Calculated properties

With r²SCAN+rVV10, we obtain for a bilayer of WSiGeN4 (N-Si-N-W-N-Ge-N from the bottom) on WSi2N4 with its upper layer shifted 1/6 of the cell's long diagonal from AbBcBbA AcCbCcA stacking (sites lettered from the bottom, anions in capitals, strained to a common lattice, AbBcBbA BaAcAaB is at 1/3) (remark: not checked against measurements) an energy relative to AbBcBbA BaAcAaB stacking of 57.05 meV per unit cell, a d_int (distance between the layers' facing atomic planes) of 3.223 angstrom and an electrostatic potential step Δφ across the slab (vacuum above minus below) of -553.4 mV.